Simulation summary

We ran OFR2 on orthorhombic Ru₂NiAl₃ [No. 65] and found that its E_form is -0.72 eV/atom.
We ran PET-OMAD-S (machine-learned potential) on orthorhombic TaIrCu [No. 63] (remark: without LO-TO splitting) and found that its highest optical phonon frequency at Γ is 274 cm^-1.
We ran DFT (PBEsol) on tetragonal SrZrO₂S [No. 99] and found that its min. optical phonon freq. at Γ (imag. as negative) is 141.6 cm^-1, its average ε∞ is 4.950, its isotropic average of the lattice thermal conductivity tensor at room temperature is 12.91 W m-1 K-1, its κL perpendicular to c at room temperature is 15.19 W m-1 K-1, its κL,c(300 K) is 8.359 W m-1 K-1 and its average κL at room temperature (isotopically pure) is 13.04 W m-1 K-1.
When tetragonal ordered Ba₀.₈Ca₀.₂Se [No. 139] is calculated with PET-OMat-S+D3(BJ) (machine-learned potential), the average volume per atom is 34.2 Å³/atom.